| compound | case | functional | remark | result |
|---|---|---|---|---|
| alpha-cristobalite SiO2 (101) surface carrying 4.9 × 10¹⁴ single silanols/cm² | band of the O-H stretch of hydrogen-bonded OH bonded to Si (one mode per cell) at the reacting site after the step O-HfCl(OH)2* + H2O → O-Hf(OH)3* + HCl (earlier: HfCl4 binds at O-H and loses Cl as HCl, then H2O replaces the grafted group's Cl with OH, releasing HCl (twice)), 1.6 nm² cell | rev-vdW-DF2 | the product may have lower forms | mean length of the bonds involved in the stretch 0.997 Å |
| a-InGaZnO4 (6.9 OH/nm²) | band of the Hf-O stretch of O bonded to Hf and two Zn (mixed with the symmetric Zn-O stretch of O bonded to Hf and two Zn; one mode per cell) at the reacting site after the step O-H* + O-HfCl3* → (O)2HfCl2* + HCl (earlier: HfCl4 binds at O-H and loses Cl as HCl), 1.2 nm² cell | r²SCAN+rVV10 | one small patch, and a learned potential made the glass; the product may have lower forms | mean length of the bonds involved in the stretch 1.934 Å; k∥ (Cartesian, interatomic, along the bond) 21.4 eV/Å²; relative contribution of the named vibration to the band 67 % |
| fully passivated Si(100)-2×1 with one NH2 on each dimer atom along one side of the row and one H on each along the other | band of the symmetric C-H stretch of CH3 bonded to N (3 modes per cell) at the reacting site after the step N-H* + Hf(NEtMe)4 → N-Hf(NEtMe)3* + HNEtMe, 1.2 nm² cell | PBEsol | the product may have lower forms | mean length of the bonds involved in the stretch 1.113 Å |
| β-Si3N4(0001) with 6.0 NH2 and 6.0 NH per nm² | band of the symmetric N-C stretch of CH3 bonded to N (2 modes per cell) at the reacting site after the step N-H* + HfCp(NMe2)3 → N-Hf(C5H5)(NMe2)2* + HNMe2, 1.5 nm² cell | PBEsol | the product may have lower forms | mean length of the bonds involved in the stretch 1.448 Å |